First-principles data

We ran DFT-PBEsol on Ru2N (I41/amd) and found that its density of states within about 0.2 eV of the Fermi level is 1.217 states/eV per atom.

When BaTa2Se2S4 (Cm) (under 0.5 GPa) is calculated with DFT-r2SCAN, the volume is 27.7 Å³/atom.

We ran MS0 on MgPdGa (I4mm) and found that its density of states within about 0.2 eV of the Fermi level is 0.277 states/eV per atom and its mean Fermi velocity is 8.734 10⁵ m/s.

When ordered AlAs0.8Sb0.2 (I-4) is calculated with DFT-r2SCAN, the elastic Debye temperature is 379.5 K.